DFT results

- sinoite (Si₂N₂O), Mn substituting for Si (MnSi), charge 0, spin 3/2, about C1 symmetry, nucleus: Si with 1 O at 1.62 Å and 3 N at 1.72 to 1.73 Å, 3.13 Å from the atom with the most spin: HSE06 (remark: the isotropic part lacks core polarization) isotropic part of the ²⁹Si hyperfine tensor -7.99 MHz, anisotropic part b of the silicon-29 hyperfine interaction (where A∥ = a + 2b) -0.83 MHz
- Si-I, Bi–N complex (Bi(Si)–Nᵢ), charge +1, spin 1/2, about Cs symmetry, nucleus: Si with 4 Si at 2.34 to 2.36 Å, 3.73 Å from the atom with the most spin, mean of 2 alike: HSE06 (remark: sensitive to the k-mesh; the isotropic part lacks core polarization) isotropic part of the ²⁹Si hyperfine tensor -21.9 MHz, anisotropic part b of the silicon-29 hyperfine interaction (where A∥ = a + 2b) -3.33 MHz
- 4H-SiC, Si–F complex (Si(C)–Fᵢ), 4H polytype, charge 0, spin 1/2, on the hexagonal site of C, about Cs symmetry, nucleus: Si with 1 F at 1.90 Å and 4 Si at 2.18 to 2.24 Å, part of the defect and with the most spin: PBEsol on HSE06 geometries (remark: this charge is never the stable one; the isotropic part lacks core polarization) isotropic part of the ²⁹Si hyperfine tensor -49.3 MHz, anisotropic part b of the silicon-29 hyperfine interaction (where A∥ = a + 2b) -29.4 MHz
- zinc blende SiGe in F4̄3m, B–F complex (B(Ge)–Fᵢ), an ordered alloy, charge -1, spin 1/2, about Cs symmetry, nucleus: Si with 4 Ge at 2.36 to 2.41 Å, 2.36 Å from the atom with the most spin, mean of 2 alike: PBEsol on HSE06 geometries (remark: this charge is never the stable one; probably depends on the cell's size; the isotropic part lacks core polarization) isotropic part of the ²⁹Si hyperfine tensor -64.4 MHz, anisotropic part b of the silicon-29 hyperfine interaction (where A∥ = a + 2b) -2.62 MHz
- beta-Si₃N₄, Tc substituting for Si (TcSi), charge +2, spin 1/2, about Cs symmetry, nucleus: Si with 4 N at 1.71 to 1.78 Å, 3.02 Å from the atom with the most spin, mean of 2 alike: DD-PBE0 on HSE06 geometries (remark: the isotropic part lacks core polarization) isotropic part of the ²⁹Si hyperfine tensor -16.3 MHz, anisotropic part b of the silicon-29 hyperfine interaction (where A∥ = a + 2b) -2.09 MHz